Mn₅FeCo₆(010) surface in Cmmm, d_slab = 6.0 Å by HISS => workfunction 4.07 eV
Sc2NiAl4Si2 in I4/mmm, (001) surface, 9.3 Å film by vdW-DF3-opt2 (remark: doubtful: it includes the strain energy of another functional's geometry) => surface energy per unit area 1.40 J/m^2
Ca₂CdO₃(001) surface in Immm, d_slab = 20.0 Å by HISS => theoretical band gap 3.22 eV
Ba₃Ga₂ in P4/mbm by r2SCAN+SOC => near-Fermi-level density of states (DOS, window half-width ≈ 0.4 eV) 1.121 states/eV per atom